Simulation summary

r2SCAN predicts that Na$_3$Rb$_2$CsSb$_2$ (R$\bar{3}$m, rhombohedral) (remark: without LO-TO splitting) has a highest Γ-point phonon frequency of 254 cm-1.
r2SCAN+rVV10 predicts that CaAu$_4$Sb$_2$ (R$\bar{3}$m, rhombohedral) has a heat of formation of -0.30 eV/atom.
r2SCAN predicts that chalcopyrite ZnSiP2 (I-42d) has a volume of 18.9 A^3/atom.
HSE06 gives Zn$_2$Ni$_2$La$_4$BC (I4/mmm, tetragonal) a lowest optical phonon frequency at Γ (imaginary shown as negative) of 13.66 cm-1.
rMS-RPBEl gives hafnium germanate (Cmmm, orthorhombic) a calculated E$_g$ of 1.85 eV.
MS-B86bl predicts that Al$_3$Rh (Pm$\bar{3}$n, cubic) (remark: doubtful: it includes the strain energy of another functional's geometry) has a total-energy difference E − E_P63/mmc of 28.35 meV atom⁻¹.
HSE12s gives InSc$_2$Ag (Pmmm, orthorhombic) a calculated E$_g$ of 0.00 eV.
MACE-MPA-0 (machine-learned potential) predicts that HfTiZrN$_3$ (Imm2, orthorhombic) has a lowest optical phonon frequency at Γ (imaginary shown as negative) of 110.6 cm-1.